Calculated properties

## tetragonal Mg1 S2 Se2 Sr3 in P4mm, no. 99, m/n superlattice, m = 4, n = 4
DFT-LDA results
remark: doubtful: it includes the strain energy of another functional's geometry
formation energy: -1.91 eV per atom

## tetragonal intermetallic LiPdCu6 in P4/nmm, no. 129, m/n superlattice, m = 2, n = 2
optB88-vdW results
DOS near EF (about ±0.4 eV): 0.317 states/eV per atom

## monoclinic Al2 As1 P1 Rb2 in P2/c, no. 13, m/n superlattice, m = 2, n = 2
r2SCAN meta-GGA results
volume per atom: 26.9 Å³ per atom

## tetragonal Co2 Fe1 Ga2 Ir2 Zn1 in P4/mmm, no. 123, m/n superlattice, m = 2, n = 2
HISS results
total magnetic moment per atom: 0.81 μB per atom

## hexagonal ScSb (scandium monoantimonide) in P6_3/mmc, no. 194
r2SCAN meta-GGA results
unit cell dimension a: 4.165 Å
unit-cell parameter c: 13.75 Å
theoretical density: 5.362 g/cm3
average nearest-neighbor distance: 2.946 Å
mean bond length at the Sb site for 6-fold coordination: 2.956 Å

## Y2InGaC2O2 in P3m1, 2 + 2 superlattice
HSE06 hybrid DFT results
formation energy: -1.35 eV per atom

## monoclinic Ca2 S3 Se3 Sn4 in P2/c, no. 13, m/n superlattice, m = 2, n = 2
r2SCAN meta-GGA results
volume per atom: 25.9 Å³ per atom

## Pd3Cu2Sb in Cmmm
PBEsol+DMFT results
long-time d-shell moment in the paramagnet (maximum over sites): 0.000 μ_B
largest instantaneous d-shell magnetic moment: 0.666 μ_B
quasiparticle mass enhancement 1/Z: 1.017

## Na2RhSbSe4 in P21/m, 2 + 2 superlattice
DFT (PBEsol) results
volume per atom: 22.9 Å³ per atom

## Ir2Sn2SeS in Pc, 2 + 2 superlattice
r²SCAN+SOC results
formation energy: -0.47 eV per atom

## orthorhombic Ag1 Au1 Ba1 Cu1 Pt2 in Cccm, no. 66, m/n superlattice, m = 1, n = 1
PET-OMAD-S (machine-learned potential) results
elastic Debye temperature θD: 223.1 K

## Fe2Co2Al3Si in P4/mmm, 4 + 4 superlattice
DFT (PBEsol) results
total magnetic moment per atom: 0.11 μB per atom

## tetragonal intermetallic MnCu4ZnIn2 in P4/mmm, no. 123
DFT (PBEsol) results
formation energy: 0.06 eV per atom

## orthorhombic HfNbSi (hafnium niobium silicide) in Ima2, no. 46
DFT (PBEsol) results
DOS near EF (about ±0.4 eV): 0.555 states/eV per atom

## trigonal Al2 Au2 Hf1 Ni2 Zr1 in P3m1, no. 156, m/n superlattice, m = 3, n = 3
DFT (PBEsol) results
volume per atom: 16.1 Å³ per atom

## orthorhombic intermetallic Fe2CoNi2Ir7 in Cmm2, no. 35, m/n superlattice, m = 2, n = 2
PBEsol+DMFT results
long-time d-shell moment in the paramagnet (maximum over sites): 1.643 μ_B
largest instantaneous d-shell magnetic moment: 2.312 μ_B
quasiparticle mass enhancement 1/Z: 1.966

## tetragonal Ag2 As1 Mg2 P1 in P4/nmm, no. 129, m/n superlattice, m = 2, n = 2
r2SCAN meta-GGA results
volume per atom: 18.3 Å³ per atom

## tetragonal intermetallic TaPd in P4/nmm, no. 129
RPA@r²SCAN results
formation energy: -0.39 eV per atom

## LiNbRuPb in F-43m
HSE06 hybrid DFT results
computed energy gap: 1.13 eV

## Ca2Co3Pb in R-3m
DFT (PBEsol) results
volume per atom: 17.6 Å³ per atom

## tetragonal intermetallic Li4Ni in I4/mmm, no. 139
BEEF-vdW results
remark: doubtful: the average over energy may be far from the value at the Fermi level itself, and can even change the other way
DOS near EF (about ±0.4 eV): 0.651 states/eV per atom

## rhombohedral intermetallic Pt2Co3Cu3 in R-3m, no. 166, m/n superlattice, m = 1, n = 1
vdW-DF-cx results
remark: doubtful: it includes the strain energy of another functional's geometry
formation energy: 0.03 eV per atom

## monoclinic VCrB2 (vanadium chromium boride) in C2/m, no. 12, m/n superlattice, m = 2, n = 2
r2SCAN meta-GGA results
computed energy gap: 0.00 eV

## tetragonal intermetallic Zr2FeZn in P4/mmm, no. 123
MS1 results
formation energy: -0.30 eV per atom

## hexagonal intermetallic TiZnGa in P6_3/mmc, no. 194
r2SCAN meta-GGA results
formation energy: -0.39 eV per atom

## rhombohedral intermetallic TaCoNiAl in R-3m, no. 166, m/n superlattice, m = 2, n = 2
DFT (PBEsol) results
formation energy: -0.46 eV per atom

## AlB2-type calcium disilicide in P6/mmm, no. 191
r2SCAN meta-GGA results
DOS near EF (about ±0.4 eV): 0.464 states/eV per atom
elastic stiffness coefficient c11: 87.84 GPa
elastic stiffness coefficient c12: 102.7 GPa
elastic stiffness coefficient c13: 31.62 GPa
elastic stiffness coefficient c33: 89.61 GPa
elastic stiffness coefficient c44: 42.90 GPa

## hexagonal IrGe (iridium germanide) in P6_3/mmc, no. 194
PET-MAD-S 1.6 (machine-learned potential) results
arithmetic mean of the Voigt and Reuss shear moduli: 86.71 GPa
Young's modulus E in the Hill approximation: 226.3 GPa
elastic stiffness coefficient c11: 267.8 GPa
elastic stiffness coefficient c12: 189.9 GPa
elastic stiffness coefficient c13: 83.70 GPa
elastic stiffness coefficient c33: 505.8 GPa

## trigonal As1 Te2 Y3 in P-3m1, no. 164
MS-PBEl results
remark: doubtful: it includes the strain energy of another functional's geometry
formation energy: -1.51 eV per atom

## Al1 Ga1 S1 Se1, 2D slab
DFT-LDA results
remark: doubtful
ionization energy: 5.53 eV

## tetragonal YLuLa6O2 (yttrium lutetium lanthanum oxide) in P4/mmm, no. 123, m/n superlattice, m = 1, n = 1
r2SCAN meta-GGA results
theoretical density: 6.756 g/cm3
average nearest-neighbor distance: 2.801 Å
unit cell dimension a: 7.326 Å
unit-cell parameter c: 5.171 Å
mean bond length at the Lu site for 12-fold coordination: 3.653 Å
mean bond length at the Y site for 12-fold coordination: 3.669 Å

## cubic VFe2Si (vanadium iron silicide) in F-43m, no. 216
DFT (PBEsol) results
remark: doubtful
DOS near EF (about ±0.4 eV): 0.788 states/eV per atom
degree of spin polarisation around EF: -21.37 %
highest spin moment of any atom: 2.147 μ_B